{"compound": "RbCaF3 (rubidium calcium fluoride)", "space_group": "Pm-3m, No. 221", "method": "r2SCAN meta-GGA", "shear modulus [GPa]": 30, "Young's modulus [GPa]": 76, "experiment": "shear modulus = 27.28 GPa (cubic perovskite, 298 K, Hill average of measured single-crystal elastic constants, ultrasonic pulse)"}